DFT results

[HSE06 on r²SCAN+rVV10 geometries] polar orthorhombic (Pca21) HfO2 with Nd on 6.25% of the cation sites and compensating vacancies on 1.56% of the O sites, polar-phase (001) in-plane lattice, ε_∥ = -2%, this phase in its lowest-energy epitaxial orientation, single quasirandom Hf30Nd2O63 supercell (remark: not checked against measurements): ΔE vs. polar Pca21 film = -33.5 meV per formula unit
[DFT (r2SCAN)] cubic Y2O3 (Ia-3), N on O's site next to N on O's site, charge +4, C1 symmetry, atom: one of the defect's two N, with 1 N and 3 Y as neighbours: on-site force constant along the stiffest axis (all other atoms fixed) = 122.0 eV/Å², self-force constant along the middle principal axis with the rest of the lattice frozen = 6.43 eV/Å², on-site IFC (softest axis, other atoms fixed) = 1.51 eV/Å²
[PBEsol ΔSCF on r²SCAN+rVV10 geometries] clean Ir(111) surface, Co atom (in C11H10Co2O5; bonded to 5 C and Co) of the adsorbed product of the step CCTBA → CO* + C11H10Co2O5* (CCTBA dissociates at its Co-C bond), adsorbate coverage of 0.98 per nm² (remark: not checked against measurements; the product may have lower forms; a charge-transfer final state, so the main line may lie higher; less sure for a transition metal in a compound): core-level Co 2p3/2 binding-energy shift (relative to Co bonded to 5 C and Co in gaseous CCTBA, after adding the adsorbate-free surface's work function) = -1.52 eV
[r²SCAN+rVV10] wurtzite ZnO(10-10) surface, hydroxylated to 3.0 terminal OH nm⁻² and 3.0 bridging OH nm⁻², with 3.0 H2O nm⁻², reaction O-H* + SiH2Cl2 → O-SiH2Cl* + HCl (first ligand exchange), 1.34 nm² slab cell: zero-point vibrational contribution to the activation energy out of the adsorbed precursor state = -0.03 eV, ΔZPE of the transition state relative to the separated reactants = 0.03 eV, zero-point vibrational energy (ZPVE) correction to the adsorption energy of the reactant before it reacts = 0.06 eV, ZPE contribution to the overall reaction energy, with reactants and products both at infinite separation = -0.11 eV
[DFT (LDA)] layered hexagonal (held flat) GaN with Zn on 4.17% of the cation sites and Ge on 4.17% of the cation sites, stress-free, one quasi-random Ga44Zn2Ge2N48 cell (remark: not checked against measurements): lattice parameter a = 3.278 angstrom, cell length c = 4.678 angstrom
[HISS + one-dimensional multiphonon theory with HSE06 coupling] m-hafnium dioxide, complex formed by F on the O site and Lu on the Hf site (F_{O}–Lu_{Hf}), O sublattice position coordinated by 3 Hf atoms, mean separation 2.08 Å, total spin magnetization 1 μB (charge state +1), 0 μB (charge state 0) (remark: the host also self-traps holes; from an extrapolated curve; near or past the s-wave limit, so it only shows fast capture; such values missed their lab check badly, and real capture can be far faster): direct multiphonon hole capture cross-section at 300 K, charge state 0 = 8.9e-15 cm²
[rev-vdW-DF2] C2H5(ads) on Ru(0001) with an initial EtCp coverage of 1.9 per nm², simulation cell of 1.59 nm² in the surface plane (remark: this method missed its lab check on clean surfaces; the clean surface's cell may differ in width): ΔE_ads relative to the clean surface (positive = weaker adsorption) = 0.36 eV
[ωB97M-V/C-PCM//B3LYP-D4] Ge–Si bond oxidation by peracetic acid in water (Ge(SiH3)(OH)F–SiH3 cluster model of SiGe), extra explicit H2O: 3, etchant: 1 mol/L, path: alternative to lowest found, mechanism: multistep oxidation (remark: this method missed its lab check; ωB97M-V's barriers for Ge and SiGe are far above those from measured etch rates): Gibbs energy of activation at 25 °C taken as the largest increase from the reactants or any preceding minimum = 80.6 kJ/mol